DFT results

CsSnSb (P6₃mc) was studied in HSE06, where its theoretical least direct gap equals 0.63 eV. Within HSEsol, Li₂CdS₂ (P-4m2) is found to have a magnetic moment of 0.00 μB per atom. Within HSE06, RbTaF6 (R-3) is found to have a theoretical least direct gap of 8.70 eV and a density of 4.40 g/cm³. Within r²SCAN, BaBr₆ (C2/c) is found to have a shear modulus of 3 GPa and a Young's modulus of 9 GPa. Within r²SCAN, RbTiO2 (I-42d) is found to have a density of 3.97 g/cm³, a cohesive energy of 5.28 eV/atom and a states at Fermi level of 0.271 per eV per atom. Within PBE, Rb2CaOsO6 (Fm-3m) is found to have a formation energy of -1.71 eV per atom. CoAs₂O₄ (P2₁) was studied in r2SCAN+U, where its density equals 4.37 g/cm³ and its energy above competing phases equals 7 meV/atom. Li₅Sr₂Ni₂N₄ (I4/mmm) was studied in PBE, where its largest atomic moment equals 0.79 μB, its magnetisation equals 0.00 T, its size of the spin polarisation at Fermi level equals 0.0 % and its lead of parallel spins over the best other order equals -8 meV per magnetic atom. Within r²SCAN, LaAuSn (F-43m) is found to have a bulk modulus of 75 GPa. KBe₂H₅ (C2) (without spin polarization) was studied in r²SCAN, where its density equals 1.15 g/cm³ and its cohesive energy equals 2.75 eV/atom. HfAu₂ (I4/mmm) (without spin polarization) was studied in r²SCAN, where its density equals 17.27 g/cm³, its cohesive energy equals 5.00 eV/atom and its states at Fermi level equals 0.53 per eV per atom. MnIr2 (Pnma) was studied in PBE, where its density equals 17.81 g/cm³, its energy above competing phases equals 41 meV/atom, its cohesive energy equals 6.37 eV/atom and its states at Fermi level equals 0.80 per eV per atom. Within r2SCAN+rVV10, Hg2CdO3 (Ama2) is found to have a formation energy of -0.73 eV per atom. Within r²SCAN, UPdGa₅ (P4/mmm) is found to have a shear modulus of 59.5 GPa and a Young's modulus of 149 GPa. Within r²SCAN, Mg(BrO3)2 (R-3) is found to have a formation energy of -0.50 eV per atom. Within PBE, Hf₄SnB₄S (P-6m2) is found to have a formation energy of -0.96 eV per atom.